Calculated properties

formula  symmetry  system  functional  remark  result  experiment
L12 YIn3(111)  -  10.5 Å thin film  WC  doubtful  density of states N(E) averaged over approximately E_F ± 0.2 eV 0.484 states/eV per atom  -
NiAl  -  (110) film, about 12 Å thick, with Si for the outermost Al  r2SCAN  -  density of states N(E) averaged over approximately E_F ± 0.2 eV 0.374 states/eV per atom  -
CrVP2  Imm2  (010) surface, 4.7 Å film  LDA  doubtful  density of states N(E) averaged over approximately E_F ± 0.2 eV 1.275 states/eV per atom  -
rutile WO2(100)  -  12.5 Å thin film  PBEsol  -  density of states N(E) averaged over approximately E_F ± 0.2 eV 0.286 states/eV per atom  -
tetragonal CuSnO2  P4mm  isolated sheet, 4L  rev-vdW-DF2  doubtful  density of states N(E) averaged over approximately E_F ± 0.2 eV 0.331 states/eV per atom  -
orthorhombic TiNbMo2(010)  Imm2  8.8 Å thin film  r2SCAN+rVV10  -  density of states N(E) averaged over approximately E_F ± 0.2 eV 1.002 states/eV per atom  -
monoclinic ordered Sn0.5Si2.5C(010)  Cm  8.9 Å thin film  PBE  -  density of states N(E) averaged over approximately E_F ± 0.2 eV 0.245 states/eV per atom  -
orthorhombic CoNi2Si6(001)  Immm  22.6 Å thin film  LDA  -  density of states N(E) averaged over approximately E_F ± 0.2 eV 0.168 states/eV per atom  -
dhcp Al  -  -  PBE  -  density of states N(E) averaged over approximately E_F ± 0.2 eV 0.417 states/eV per atom; ⟨v_F⟩ 12.60 10⁵ m/s  -
trigonal PtSeTe  P3m1  isolated sheet, 2L  rev-vdW-DF2  -  density of states N(E) averaged over approximately E_F ± 0.2 eV 0.329 states/eV per atom  -
NaO2  -  (010)-oriented film, thickness ≈ 8 Å, N substituted for the outermost O  r2SCAN  -  density of states N(E) averaged over approximately E_F ± 0.2 eV 1.014 states/eV per atom  -
NaCl-type YSb(110)  -  8.7 Å thin film  optB88-vdW  -  density of states N(E) averaged over approximately E_F ± 0.2 eV 0.212 states/eV per atom  -
cubic NbC  F-43m  -  SCAN  -  density of states N(E) averaged over approximately E_F ± 0.2 eV 0.411 states/eV per atom; ⟨v_F⟩ 6.168 10⁵ m/s  -
Ni2AsI  P-6m2  (11-20) surface, 3.7 Å film  LDA  -  density of states N(E) averaged over approximately E_F ± 0.2 eV 0.811 states/eV per atom  -
L10 PtNi(110)  -  3.8 Å thin film  PBE  -  density of states N(E) averaged over approximately E_F ± 0.2 eV 2.374 states/eV per atom  -
tetragonal NbGe2(001)  I4/mmm  12.7 Å thin film  PBE  -  density of states N(E) averaged over approximately E_F ± 0.2 eV 0.342 states/eV per atom  -
rhombohedral AuCd(11-20)  R-3m  10.5 Å thin film  LDA  -  density of states N(E) averaged over approximately E_F ± 0.2 eV 0.416 states/eV per atom  -
rhombohedral PtAu  R-3m  -  r2SCAN  -  density of states N(E) averaged over approximately E_F ± 0.2 eV 0.537 states/eV per atom; ⟨v_F⟩ 6.931 10⁵ m/s  -
orthorhombic ordered Zr0.5Ti0.5Si2(010)  Amm2  5.4 Å thin film  RPBE  -  density of states N(E) averaged over approximately E_F ± 0.2 eV 0.751 states/eV per atom  -
LiAl  -  (110) film, about 11 Å thick, with Cd for the outermost Li  PBEsol  doubtful  density of states N(E) averaged over approximately E_F ± 0.2 eV 0.334 states/eV per atom  -
Nb2AsP  Imm2  (010) surface, 5.1 Å film  PBE+rVV10L  -  density of states N(E) averaged over approximately E_F ± 0.2 eV 0.981 states/eV per atom  -
rock-salt LuBi  Fm-3m  -  optB86b-vdW  -  density of states N(E) averaged over approximately E_F ± 0.2 eV 0.149 states/eV per atom  -
orthorhombic HfTa2Si6(001)  C222  19.9 Å thin film  PBEsol  -  density of states N(E) averaged over approximately E_F ± 0.2 eV 0.390 states/eV per atom  -
L10 NiFe  P4/mmm  -  r2SCAN  -  density of states N(E) averaged over approximately E_F ± 0.2 eV 0.569 states/eV per atom; ⟨v_F⟩ 5.282 10⁵ m/s; spin polarization near the Fermi level -49.44 %; maximum atom-resolved spin moment 2.885 μB  Fe0.5Ni0.5 (alloy, Fm-3m): ordered moment 2.6 μB (for Fe, neutron diffraction and magnetometry)
orthorhombic ordered Si0.5Ge0.5  Iba2  -  PBEsol  doubtful  density of states N(E) averaged over approximately E_F ± 0.2 eV 0.148 states/eV per atom  -
monoclinic PtNi3  C2/c  -  PBE  -  density of states N(E) averaged over approximately E_F ± 0.2 eV 1.588 states/eV per atom; spin polarization near the Fermi level -75.03 %; maximum atom-resolved spin moment 0.760 μB  -
Ta2W2Mo  Cm  (010) surface, 4.5 Å film  r2SCAN  -  density of states N(E) averaged over approximately E_F ± 0.2 eV 1.187 states/eV per atom  -
TiGeSi  Fdd2  (010) surface, 8.6 Å film  RPBE  -  density of states N(E) averaged over approximately E_F ± 0.2 eV 0.890 states/eV per atom  -
orthorhombic HfZrTiN3(010)  Imm2  8.9 Å thin film  PBEsol  -  density of states N(E) averaged over approximately E_F ± 0.2 eV 0.457 states/eV per atom  -
Pt3Se4Te2  P3m1  sheet, 1 layer  r2SCAN  -  density of states N(E) averaged over approximately E_F ± 0.2 eV 0.229 states/eV per atom  -
SrFe2As2  I4/mmm  -  r2SCAN  doubtful  density of states N(E) averaged over approximately E_F ± 0.2 eV 0.610 states/eV per atom  -
MoC  -  (10-10) film, about 8 Å thick, with P for the outermost C  PBE  -  density of states N(E) averaged over approximately E_F ± 0.2 eV 0.662 states/eV per atom  -